Calculated properties

Sr2MnReO6 (I4/mmm) | r²SCAN | formation energy per atom -2.49 eV/atom
Cl6Rb2Th (No. 225) | r2SCAN+rVV10 | formation energy per atom -2.47 eV/atom
U2Ge3Si3 (Pmmm) | r²SCAN | formation energy per atom -0.28 eV/atom
HgF3 (Pm-3m) | PBE | formation energy per atom -1.11 eV/atom
CoPa2O6 (C2/m) | r2SCAN+U | formation energy per atom -3.35 eV/atom
LuO3Pr perovskite | r²SCAN | formation energy per atom -3.71 eV/atom
InGaSeS2 (Cmc21) | r2SCAN+rVV10 | formation energy per atom -0.77 eV/atom
AgBiNa2O4 (No. 13) | r²SCAN | formation energy per atom -1.15 eV/atom
MnO3Tc (No. 146) | r2SCAN+U | formation energy per atom -1.77 eV/atom
N4Nb3O2Rb (No. 15) | r2SCAN+rVV10 | formation energy per atom -1.64 eV/atom
CsB2AsO6 (Ima2) | r2SCAN+rVV10 | formation energy per atom -2.07 eV/atom
Bi2Mn2Ra (No. 139) | r²SCAN | formation energy per atom -0.51 eV/atom
Cl9Pb3Tl (No. 221) | r2SCAN+rVV10 | formation energy per atom -1.17 eV/atom
BeCr3P2Ta3 (No. 189) | r²SCAN | formation energy per atom -0.49 eV/atom
Ca4CoO5 (C2/m) | r2SCAN+U+rVV10 | formation energy per atom -2.85 eV/atom
O10Pb2S4 (No. 5) | PBE | formation energy per atom -1.23 eV/atom